Calculated properties

Crystal	Symmetry	Case	experimental value	Theory	Remark	Result
Fr2TlInBr6	Fm-3m	-	-	PBEsol+D3(BJ)-ATM+SOC	-	hole effective mass m_h* harmonically averaged over directions 0.499 m0; G_Hill 7.78 GPa; Young's modulus (Voigt–Reuss–Hill average) 20.92 GPa; elastic modulus C11 48.59 GPa; elastic modulus C12 9.41 GPa
RbLiZnO2	I-4m2	-	-	SCAN0	-	calculated minimum direct band gap 5.070 eV
ordered Ga0.5Al0.5As0.5P0.25Sb0.25	P2	-	-	SevenNet-l3i5 (machine-learned potential)	-	wavenumber of the lowest-lying optical phonon at the Brillouin zone centre (negative if imaginary) 80.04 cm^-1
Ca2MgO3	Immm	at 4.5 GPa	-	mBEEF	-	cell volume per atom 12.2 Å3/atom
Pt3STe5	R3	-	-	LDA	-	density of states within about 0.4 eV of the Fermi energy 0.382 states/eV per atom
VPdSb	F-43m	under 2.5 GPa	-	LDA	-	wavenumber of the lowest-lying optical phonon at the Brillouin zone centre (negative if imaginary) 179.9 cm^-1
Sc3IrRuTl	I4/mmm	-	-	LDA	-	formation energy per atom -0.73 eV per atom
BaCu2Al	P63/mmc	-	-	MS0	-	cell volume per atom 22.8 Å3/atom
RuAl5	P4/mmm	-	-	LDA	-	cell volume per atom 15.1 Å3/atom
ZrRuTe	F-43m	-	-	PET-MAD-S 1.6 (machine-learned potential)	-	formation energy per atom -0.76 eV per atom
CoZn2Al6	P-62m	-	-	GGA-PBEsol	-	wavenumber of the lowest-lying optical phonon at the Brillouin zone centre (negative if imaginary) 84.02 cm^-1
ordered ZrSi0.25Ge0.75	Pm	-	-	PET-MAD-S 1.6 (machine-learned potential)	-	polycrystalline transverse sound velocity 3.171 km s⁻¹; Debye temperature Θ_D from the average sound velocity 395.8 K
β-BeO	-	uniaxially strained by +4.5% along [100]	unstrained BeO (wurtzite, P63mc): band gap = 10.63 eV (77 K, direct)	GGA-PBEsol	-	calculated VBM–CBM gap 6.89 eV
LaAu2InO4	P-3m1	-	-	r²SCAN	without LO-TO splitting	maximum zone-center phonon frequency (no LO-TO splitting) 662 cm^-1
BaSrBiTaO6	R3	-	-	GGA-PBEsol	-	bulk elastic modulus 122 GPa
Pt2CuSi	P4/mmm	-	-	MACE-MPA-0 (machine-learned potential)	-	elastic modulus C44 22.77 GPa; VRH Poisson's ratio 0.429; polycrystalline longitudinal sound velocity 3.803 km s⁻¹; polycrystalline transverse sound velocity 1.341 km s⁻¹; Debye temperature Θ_D from the average sound velocity 188.7 K